{"formula": "4H-carborundum", "case": "Ti-for-Si substitution (Ti_Si), 4H, Si k site, neutral defect, directionally averaged", "xc": "HSE06 (partly with r2SCAN force constants) + T-matrix and Boltzmann transport", "remark": "the same calculation in r2SCAN missed its lab check; from a small supercell, whose images affect the defect strongly", "lattice thermal conductivity at 300 K (1e17 defects/cm³) [W/(m K)]": 471, "lattice thermal conductivity at 300 K (1e18 defects/cm³) [W/(m K)]": 462, "lattice thermal conductivity at 300 K (1e19 defects/cm³) [W/(m K)]": 405, "lattice thermal conductivity at 300 K (1e20 defects/cm³) [W/(m K)]": 252, "lattice thermal conductivity at 300 K (1e21 defects/cm³) [W/(m K)]": 112}
{"formula": "La,Sc-codoped polar orthorhombic (Pca2_1) Hf0.5Zr0.5O2 with La on 3.12% and Sc on 3.12% of the cation sites and compensating vacancies on 1.56% of the O sites", "case": "fully relaxed, single Hf15Zr15LaScO63 SQS", "xc": "DFT (r2SCAN)", "remark": "not checked against measurements", "Hill bulk modulus [GPa]": 203, "Hill shear modulus [GPa]": 104}
{"formula": "hydroxylated monoclinic HfO2(-111) surface (2.3 terminal OH/nm², 2.3 bridging OH/nm²)", "case": "O atom (in HMoO3; bonded to Mo, and to Hf of the surface; one of 2 alike) of the adsorbed product of the step O-MoO2Cl* + H2O → O-MoO2(OH)* + HCl (earlier: MoO2Cl2 binds at O-H and loses Cl as HCl), 0.76 nm⁻² coverage", "xc": "r2SCAN on r2SCAN+rVV10 geometries", "remark": "the product may have lower forms", "Bader charge of O (ground state) [e]": -1.03, "Bader charge of O (with the core hole, counting its charge) [e]": -0.66, "adsorbate's gain of Bader electrons with the core hole (which overstates the charge transfer)": 0.39, "range of the initial-state O 1s shifts over the like atoms (highest less lowest) [eV]": 0.13}
{"formula": "cyclo[CH2CH2CH2CHCH2CH2CHCH]* → cod* + H* on Rh(211)", "case": "cod: 1,5-cyclooctadiene", "xc": "RPBE//rev-vdW-DF2", "activation barrier from the adsorbed reactant [eV]": 0.18}